Simulation summary

Q: What does r2SCAN give for Sr3Sc2O6 (I4/mmm) (+1.2% biaxial strain in the (001) plane)?
A: The energy relative to the unstrained cell is 3.204 meV/atom and the mean in-plane stress, positive in tension is 2.802 GPa.

Task: estimate the r2SCAN+D3(BJ)-ATM result for AlAsIn3N2P (P1, triclinic) (uniaxially strained by -2% along [001]).
Answer: energy relative to the unstrained cell 2.921 meV/atom and uniaxial stress, positive in tension -2.436 GPa

Task: estimate the r2SCAN result for C2CuNa (P4/mmm, tetragonal) (uniaxially strained by +0.5% along [100]).
Answer: energy relative to the unstrained cell 0.054 meV/atom and uniaxial stress, positive in tension 0.204 GPa

Q: What does PBEsol give for lithium niobate-type zinc metagermanate ([11-20] axis strained by +2%, remaining dimensions unchanged)?
A: The energy relative to the unstrained cell is 4.499 meV/atom and the uniaxial stress, positive in tension is 7.381 GPa.

Task: estimate the PET-MAD-S 1.6 (machine-learned potential) result for Br4CsInRb2 (P2/m, monoclinic) ([010] axis strained by +3.6%, remaining dimensions unchanged).
Answer: energy relative to the unstrained cell 3.726 meV/atom and uniaxial stress, positive in tension 0.753 GPa

Q: What does GFN1-xTB (tight binding) give for Al3P2As (I-4m2) (+1% biaxial strain in the (110) plane, other dimensions held)?
A: The energy relative to the unstrained cell is 2.011 meV/atom and the mean in-plane stress, positive in tension is 1.455 GPa.

Task: estimate the PET-OMat-S (machine-learned potential) result for D022 tantalum trialuminide (-1.5% (100) biaxial strain, out-of-plane dimension fixed).
Answer: energy relative to the unstrained cell 7.062 meV/atom and mean in-plane stress, positive in tension -4.875 GPa

Task: estimate the r2SCAN+D3(BJ)-ATM result for HKRb2Te (P4/mmm, tetragonal) (uniaxially strained by +1% along [100]).
Answer: energy relative to the unstrained cell 0.358 meV/atom and uniaxial stress, positive in tension 0.345 GPa